At the B1WC level, cubic HgTe [F-43m] shows a computed largest spacing between adjacent energy levels near the Fermi level of 0.409 eV and a computed occupied-unoccupied gap of 0.409 eV. As measured, it has a band gap of 0.0 eV (zincblende, 298 K, zero-gap, direct).
At the HSE level, a neutral lithium-on-calcium antisite defect (8-fold site) in Li<sub>4</sub>Ca<sub>3</sub>Si<sub>2</sub>N<sub>6</sub> [C2/m] (30-atom cell) shows a computed largest spacing between adjacent energy levels near the Fermi level of 3.453 eV, a computed occupied-unoccupied gap of 0.000 eV, a cell spin magnetic moment of 1 μB and a maximum spin magnetic moment on a single atom of 0.092 μB.
According to DD-r²SCANH, the cesium rubidium silver antimonide CsRbAgSb [P2<sub>1</sub>/m] has a computed largest spacing between adjacent energy levels near the Fermi level of 2.146 eV and a computed occupied-unoccupied gap of 2.146 eV.
According to HSE, Mo substituting for Ge in Zr3GeO8 [I-42m] (1 in 4) (remark: doubtful) has a computed largest spacing between adjacent energy levels near the Fermi level of 3.184 eV.
According to HSE, a neutral S interstitial in Mg2Pb5S7 [C2/m] (42-atom cell) has a computed largest spacing between adjacent energy levels near the Fermi level of 0.723 eV and a computed occupied-unoccupied gap of 0.723 eV.
According to DSH, CaPdSeO<sub>6</sub> [P312] has a computed largest spacing between adjacent energy levels near the Fermi level of 4.885 eV and a computed occupied-unoccupied gap of 4.885 eV.
At the HSE level, O substituting for N (site 2 of 8) in In3GaAl4N8 [P3m1] (1 in 32) shows a computed largest spacing between adjacent energy levels near the Fermi level of 1.312 eV and a computed occupied-unoccupied gap of 0.000 eV.
At the HSE level, Sn<sub>2</sub>Si<sub>5</sub>Ge<sub>7</sub> [I-4m2] shows a computed largest spacing between adjacent energy levels near the Fermi level of 0.664 eV and a computed occupied-unoccupied gap of 0.664 eV.
At the HISS level, InAl<sub>2</sub>BP<sub>4</sub> [R3m] shows a computed largest spacing between adjacent energy levels near the Fermi level of 1.224 eV and a computed occupied-unoccupied gap of 1.224 eV.
According to r²SCANh, Fr<sub>2</sub>AsOF<sub>5</sub> [I4mm] has a computed largest spacing between adjacent energy levels near the Fermi level of 4.914 eV and a computed occupied-unoccupied gap of 4.914 eV.
According to HSE, the indium gallium arsenide In<sub>5</sub>Ga<sub>2</sub>As<sub>7</sub> [P1] has a computed largest spacing between adjacent energy levels near the Fermi level of 0.525 eV and a computed occupied-unoccupied gap of 0.525 eV.
At the HSE level, GaAl2BAs4 [Pmm2] shows a computed largest spacing between adjacent energy levels near the Fermi level of 1.400 eV and a computed occupied-unoccupied gap of 1.400 eV.
According to r²SCAN+D3(BJ), substitutional ruthenium on the copper site in chalcopyrite-type CuPN<sub>2</sub> (1 in 8) has a computed largest spacing between adjacent energy levels near the Fermi level of 0.735 eV and a computed occupied-unoccupied gap of 0.735 eV.
At the HSE level, substitutional vanadium on the hafnium site in magnesium hafnium tin oxide Mg<sub>2</sub>HfSnO<sub>6</sub> [R3] (1 in 4) (remark: doubtful) shows a computed largest spacing between adjacent energy levels near the Fermi level of 2.979 eV.
At the r²SCANh level, a neutral tellurium vacancy (site 1 of 4) in In<sub>8</sub>Te<sub>4</sub>Se<sub>3</sub>S [Pm] (32-atom cell) shows a computed largest spacing between adjacent energy levels near the Fermi level of 0.723 eV and a computed occupied-unoccupied gap of 0.723 eV.
At the HSE level, substitutional bismuth on the tellurium site in a sheet of WSTe (1 in 12) shows a computed largest spacing between adjacent energy levels near the Fermi level of 0.807 eV, a computed occupied-unoccupied gap of 0.650 eV, a cell spin magnetic moment of 1 μB and a maximum spin magnetic moment on a single atom of 0.250 μB.
At the DD-RSH-CAM level, substitutional tantalum on the indium site in In<sub>2</sub>Si<sub>2</sub>O<sub>7</sub> [C2/m] (1 in 6) shows a computed largest spacing between adjacent energy levels near the Fermi level of 4.075 eV and a computed occupied-unoccupied gap of 2.594 eV.
At the r²SCAN level, SnGe<sub>2</sub>Te<sub>3</sub> [Cm] shows a computed largest spacing between adjacent energy levels near the Fermi level of 0.477 eV and a computed occupied-unoccupied gap of 0.477 eV.
According to optPBE-vdW, La substituting for Sr in SrPt4P6 [C2/c] (1 in 4) has a computed largest spacing between adjacent energy levels near the Fermi level of 0.335 eV and a computed occupied-unoccupied gap of 0.000 eV.
According to DD-r²SCANH, substitutional cadmium on the zinc site in Ag<sub>2</sub>Zn<sub>2</sub>TeO<sub>6</sub> [C2/m] (1 in 8) has a computed largest spacing between adjacent energy levels near the Fermi level of 2.987 eV and a computed occupied-unoccupied gap of 2.987 eV.
At the BEEF-vdW level, Cu substituting for Cd in Ag2CdSiSe2Te2 [C2] (1 in 4) shows a computed largest spacing between adjacent energy levels near the Fermi level of 0.315 eV and a computed occupied-unoccupied gap of 0.000 eV.
At the HSE level, substitutional bismuth on the lead site (site 1 of 2) in strontium calcium lead telluride SrCaPb<sub>2</sub>Te<sub>4</sub> [P2/m] (1 in 8) shows a computed largest spacing between adjacent energy levels near the Fermi level of 0.870 eV, a computed occupied-unoccupied gap of 0.611 eV, a cell spin magnetic moment of 1 μB and a maximum spin magnetic moment on a single atom of 0.474 μB.
At the DSH level, Cd substituting for Hg in HgZnS2 [Pmc21] (12.5% Cd) shows a computed largest spacing between adjacent energy levels near the Fermi level of 2.096 eV and a computed occupied-unoccupied gap of 2.096 eV.
According to MN15, a neutral Se vacancy (site 1 of 3) in SrAg2SiSSe3 [P1] (32-atom cell) has a computed largest spacing between adjacent energy levels near the Fermi level of 3.313 eV and a computed occupied-unoccupied gap of 3.313 eV.
At the HSE level, Ga<sub>3</sub>Al<sub>2</sub>P<sub>2</sub>As<sub>3</sub> [Cm] shows a computed largest spacing between adjacent energy levels near the Fermi level of 2.100 eV and a computed occupied-unoccupied gap of 2.100 eV.
According to HSEsol, substitutional praseodymium on the lanthanum site (site 1 of 2) in lanthanum tungsten oxide La<sub>2</sub>W<sub>2</sub>O<sub>9</sub> [P-1] (1 in 4) (remark: doubtful) has a computed largest spacing between adjacent energy levels near the Fermi level of 4.028 eV, a computed occupied-unoccupied gap of 4.028 eV, a cell spin magnetic moment of 2 μB and a maximum spin magnetic moment on a single atom of 1.924 μB.
At the HSE level, Al6C3N2 [R-3m] shows a computed largest spacing between adjacent energy levels near the Fermi level of 0.433 eV and a computed occupied-unoccupied gap of 0.433 eV.
According to rMS-RPBEl, a neutral germanium-on-calcium antisite defect in Ca<sub>6</sub>GeO<sub>8</sub> [Fm-3m] (30-atom cell) has a computed largest spacing between adjacent energy levels near the Fermi level of 2.050 eV and a computed occupied-unoccupied gap of 2.050 eV.
According to GGA-PBEsol, a neutral Rb vacancy (site 2 of 2) in Rb2KTlBr4 [P2/m] (32-atom cell) (remark: doubtful: the moment doesn't fit the electron count, so bands are partly filled on this k-mesh) has a computed largest spacing between adjacent energy levels near the Fermi level of 3.485 eV and a computed occupied-unoccupied gap of 0.000 eV.
According to r²SCAN+rVV10, Ge<sub>3</sub>PO<sub>4</sub>F<sub>3</sub> [P1] has a computed largest spacing between adjacent energy levels near the Fermi level of 4.428 eV and a computed occupied-unoccupied gap of 4.428 eV.
According to RS-DDH, a neutral Ca interstitial in CaH2O2 [P-3m1] (45-atom cell) has a computed largest spacing between adjacent energy levels near the Fermi level of 5.509 eV and a computed occupied-unoccupied gap of 2.540 eV.
According to HSE12, Sr<sub>4</sub>As<sub>2</sub>Te [Fd-3m] has a computed largest spacing between adjacent energy levels near the Fermi level of 2.082 eV, a computed occupied-unoccupied gap of 2.082 eV, a G<sub>Hill</sub> of 7.76 GPa, a Young's modulus (Voigt–Reuss–Hill average) of 21.41 GPa, an elastic stiffness c11 of 35.01 GPa and an elastic stiffness c12 of 26.87 GPa.